Compound; Symmetry; System; expt.; Theory; Remark; Result
Pb4SnTe5; I4/mmm; -; Pb0.8Sn0.2Te (alloy, Fm-3m): band gap = 0.21 eV (300 K, p-type, electrolyte contact, near-surface region, capacitance-voltage extrapolation); GAM; -; calculated bandgap 0.6 eV
Ba2PI (11-20); R-3m, No. 166; slab thickness = 4.7 Å; -; DFT-PBEsol; -; specific surface energy 0.4 J/m²
MgZrPdAg; F-43m; neutral Mg-on-Zr antisite, 32-atom cell, from the pure elements; -; MS-PBEl; doubtful: it includes the strain energy of another functional's geometry; E_f 0.0 eV
gold indium antimonide Au3In2Sb; Cmcm, No. 63; -; -; PET-OMat-S (machine-learned potential); without LO-TO splitting; top zone-centre optical mode 161 1/cm
Pb3Sn2S3Se2 (110); I4mm, No. 107; slab thickness = 5.9 Å; -; DFT-PBEsol; -; electron affinity 3.2 eV
FePt; C2/m; (100) surface, 17.3 Å film; -; DFT (r2SCAN); -; "electronic DOS in a window of about ±0.2 eV centered on the Fermi energy 0.669 states/eV per atom; spin polarization near the Fermi level -56.72 %; largest atomic spin magnetic moment 3.347 μ_B"
barium gold germanide BaAu6Ge; R-3m, No. 166; (10-10) facet, slab thickness = 9.8 Å; -; MACE-MPA-0 (machine-learned potential); -; specific surface energy 0.5 J/m²
Sc-Pt-Ga compound ScPtGa; Pnma, No. 62; -; -; DFT (r2SCAN); -; atomic volume 17 Å^3/atom
lanthanum palladium silicide La2PdSi3; Fmmm, No. 69; substitutional barium on the lanthanum site (BaLa) (next to 4 Pd and 8 Si), 1-in-8 replacement; -; hybrid DFT (HSE06); -; electronic DOS in a window of about ±0.4 eV centered on the Fermi energy 0.372 states/eV per atom
iron cobalt boride Fe2CoB2; P4/mbm, No. 127; (101) facet, slab thickness = 5.0 Å; -; hybrid DFT (HSE06); -; "electronic DOS in a window of about ±0.2 eV centered on the Fermi energy 0.249 states/eV per atom; spin polarization near the Fermi level 29.23 %; largest atomic spin magnetic moment 3.025 μ_B"
GeSi7C7Sn; P3m1, No. 156; substitutional gallium on the silicon site (GaSi) (site 4 of 7), 1-in-21 replacement; -; hybrid DFT (HSE06); -; electronic DOS in a window of about ±0.4 eV centered on the Fermi energy 0.053 states/eV per atom
Sc4Ir3; R-3m; (0001) surface, 14.6 Å film; -; DFT-PBEsol; -; electronic DOS in a window of about ±0.2 eV centered on the Fermi energy 0.567 states/eV per atom